Simulation summary

crystal & case & functional & remark & result \\
\hline
(101) surface of α-cristobalite SiO2 with a single-silanol density of 4.9 nm⁻² & S atom (in C8H21HfN2S; bonded to H and Hf; accepting an H bond from O) of the adsorbed product of the step O-Hf(NEt2)3* + H2S → O-Hf(NEt2)2(SH)* + HNEt2 (earlier: Hf(NEt2)4 binds at O-H and loses NEt2 as HNEt2), coverage 0.61 per nm² & HSE06 ΔSCF on r²SCAN+rVV10 geometries & not checked against measurements; the product may have lower forms & core-level S 2p3/2 binding-energy shift (relative to S bonded to 2 H in gaseous H2S) -2.71 eV \\
amorphous HfO2 with 6.7 OH per nm² & S atom (in a molecule with no bond to the surface; bonded to 2 C) of intact adsorbed thiophene, coverage 0.84 per nm² & PBEsol ΔSCF on r²SCAN+rVV10 geometries & not checked against measurements; one small patch, and a learned potential made the glass & core-level S 2p3/2 binding-energy shift (relative to S bonded to 2 C in gaseous thiophene) -1.06 eV \\
clean monoclinic ZrO2(-111) surface & S atom (bonded to H and C, and to Zr of the surface; donating an H bond to O) of intact adsorbed MeSH, coverage 0.75 per nm² & r²SCAN ΔSCF on r²SCAN+rVV10 geometries & not checked against measurements; at best metastable, as a reacted form is lower & core-level S 2p3/2 binding-energy shift (relative to S bonded to H and C in gaseous MeSH) -0.91 eV; initial-state part of the S 2p3/2 shift (relative to S bonded to H and C in gaseous MeSH) 0.90 eV; final-state (screening) part of the S 2p3/2 shift (relative to S bonded to H and C in gaseous MeSH) -1.81 eV \\
bare bixbyite Y2O3(111) & S atom (in C2H5S; bonded to C, and to 3 Y of the surface) of reacted EtSH (split into C2H5S (on Y) and H (on O)), coverage 0.52 per nm² & r²SCAN ΔSCF on r²SCAN+rVV10 geometries & not checked against measurements; other products may be lower & core-level S 2p3/2 binding-energy shift (relative to S bonded to H and C in gaseous EtSH) -2.87 eV; initial-state part of the S 2p3/2 shift (relative to S bonded to H and C in gaseous EtSH) -0.90 eV; final-state (screening) part of the S 2p3/2 shift (relative to S bonded to H and C in gaseous EtSH) -1.97 eV \\